At the r²SCAN level, cubic CdZn7Se8 (F-43m) shows a formation energy from the elements of -0.83 eV atom⁻¹. At the the study of adsorption in HSE06 (starting from r²SCAN's structures) level, the (110) surface of Rb2Zn3O4 (C2/c) (remark: at this coverage) shows a hybrid-DFT (HSE06) adsorption energy for *H of 0.16 eV. At the r²SCAN level, monoclinic Cu3AsSe2S2 (C2) shows a total magnetic moment per atom of 0.00 μB per atom. At the r²SCAN level, orthorhombic YMgCu10 (Pmmm) shows a formation energy from the elements of -0.10 eV atom⁻¹. According to r²SCAN+rVV10, the (110) surface of chalcopyrite MgSnAs2 (I-42d) (remark: about 0.3 eV less on a face of like energy) has a semilocal EA of 4.33 eV and a semilocal ionization energy of 5.34 eV. At the HSE level, rhombohedral LiSr3TaO6 (R-3c) shows an average volume per atom of 14.1 Å³ per atom. At the r²SCAN level, tetragonal Mn2Fe3Al4 (I4/mmm) shows a total magnetic moment per atom of 0.19 μB per atom. According to r²SCAN, monoclinic La7LuNb24O72 (Cm) has an average volume per atom of 14.0 Å³ per atom. At the HSE06+D3 level, orthorhombic Pb23GeO24 (Amm2) shows a total magnetic moment per atom of 0.00 μB per atom. According to the study of a defect (r²SCAN, against HSE06's band edges), interstitial P in BeCN2 (I-4m2) has a formation energy of the defect with the Fermi level at mid-gap, under growth conditions that favour it of 7.98 eV and an interstitial E_f at E_F = E_g/2 (elemental chemical potential) of 5.18 eV. At the r²SCAN+U level, the perovskite NdCrO3(121) surface (remark: 4f levels left out) shows an ionization energy of 5.40 eV. At the r²SCAN level, cubic ZrNi4Sn (F-43m) shows a modulus of elasticity in shear of 71 GPa and an elastic modulus of 188 GPa.